Calculated properties

DFT (PBEsol) run on Ca5Zn4Ga in P4/mmm, (101) surface, 10.6 Å film finished: surface energy γ = 0.9 J m⁻²
HSE06 hybrid DFT run on orthorhombic YRh2Bi2 in Pmmn, (010) slab, d_slab = 9.5 Å (remark: doubtful: it includes the strain energy of another functional's geometry) finished: surface energy γ = 0.8 J m⁻²
r2SCAN meta-GGA run on rhombohedral Mn3C2 in R-3c, (0001) slab, d_slab = 8.8 Å finished: surface energy γ = 2.3 J m⁻²
r2SCAN meta-GGA run on orthorhombic V3AsN in Cmcm, (110) slab, d_slab = 11.7 Å (remark: doubtful: the cells may differ in a second way, such as a distortion that only some of them made, so their differences needn't come from the stated change) finished: surface energy γ = 1.8 J m⁻²
DFT-LDA run on tetragonal ordered InAs0.5Sb0.5 in P4/nmm, (100) slab, d_slab = 8.5 Å (remark: doubtful: it includes the strain energy of another functional's geometry) finished: surface energy γ = 0.5 J m⁻²
DFT-LDA run on Ca2Ni in Cmcm, (001) surface, 9.9 Å film (remark: doubtful: it includes the strain energy of another functional's geometry) finished: surface energy γ = 0.8 J m⁻²
r2SCAN+SOC run on Zr5Te4 in I4/m, (101) surface, 14.3 Å film (remark: doubtful: it includes the strain energy of another functional's geometry) finished: surface energy γ = 1.2 J m⁻²
DFT (PBEsol) run on tetragonal Mg2TiAu3 in P4/mmm, (110) slab, d_slab = 8.9 Å finished: surface energy γ = 1.2 J m⁻²
MACE-MPA-0 (machine-learned potential) run on tetragonal Ba4Mg3Ag in P4/mmm, (110) slab, d_slab = 14.8 Å finished: surface energy γ = 0.3 J m⁻²
r2SCAN+SOC run on tetragonal InGa2Te4 in I-42m, (101) slab, d_slab = 10.9 Å (remark: doubtful: it includes the strain energy of another functional's geometry) finished: surface energy γ = 0.3 J m⁻²
vdW-DF-C09 run on Zr2TaSi2 in P4/mbm, (100) surface, 6.8 Å film (remark: doubtful: it includes the strain energy of another functional's geometry) finished: surface energy γ = 3.0 J m⁻²
r2SCAN meta-GGA run on BaSn5Te6 in C2/m, (010) surface, 6.8 Å film finished: surface energy γ = 0.5 J m⁻²
HSE06 hybrid DFT run on monoclinic ZnMoO4, (110) slab, d_slab = 10.8 Å finished: surface energy γ = 0.4 J m⁻²
r2SCAN+rVV10 run on tetragonal Ta2Nb2CrN5 in I4mm, (110) slab, d_slab = 4.3 Å (remark: not the ground state; doubtful: it includes the strain energy of another functional's geometry) finished: surface energy γ = 1.7 J m⁻²
PET-OMat-S (machine-learned potential) run on tetragonal MoNiCu2 in P4mm, (110) slab, d_slab = 9.1 Å finished: surface energy γ = 2.1 J m⁻²
r2SCAN+D3(BJ)-ATM run on La2ScInO6 in P21/c, (010) surface, 5.7 Å film (remark: doubtful) finished: surface energy γ = 1.4 J m⁻²
EAM (force field) run on tetragonal Fe3Co2 in I4/mmm, (001) slab, d_slab = 7.0 Å finished: surface energy γ = 1.8 J m⁻²
PET-MAD-S 1.6 (machine-learned potential) run on monoclinic Cs2SrSn2Se4 in C2/m, (010) slab, d_slab = 8.5 Å (remark: doubtful: the cells may differ in a second way, such as a distortion that only some of them made, so their differences needn't come from the stated change) finished: surface energy γ = 0.3 J m⁻²
optB88-vdW run on monoclinic Ti4C2O in C2/m, (001) slab, d_slab = 13.9 Å (remark: doubtful: it includes the strain energy of another functional's geometry) finished: surface energy γ = 2.4 J m⁻²
PET-MAD-S 1.6 (machine-learned potential) run on rock-salt AgF in Fm-3m, (001) surface, 7.3 Å film finished: surface energy γ = 0.4 J m⁻²
r2SCAN meta-GGA run on Na2SrO2 in P-3m1, (11-20) surface, 7.5 Å film finished: surface energy γ = 0.9 J m⁻²
vdW-DF-C09 run on Nb2PdAl3 in P63/mmc, (10-10) surface, 9.0 Å film (remark: doubtful: it includes the strain energy of another functional's geometry) finished: surface energy γ = 2.4 J m⁻²
DFT (PBEsol) run on Li2TeF6 in P-31m, (11-20) surface, 10.1 Å film finished: surface energy γ = 0.3 J m⁻²
DFT (PBEsol) run on Sc5SiSe4 in I4/m, (100) surface, 12.8 Å film finished: surface energy γ = 1.0 J m⁻²